Task: estimate the PET-MAD-S 1.6 (machine-learned potential) result for a Nb<sub>3</sub>N<sub>2</sub>(0001) slab in R-3c, #167 (10.3 Å film).
Answer: surface energy 2.88 J/m²

Task: estimate the DFT (LDA) result for the (010) surface of YScInN3 in Pmmn (9.4 Å film) (remark: doubtful: it includes the strain energy of another functional's geometry).
Answer: surface energy 1.15 J/m²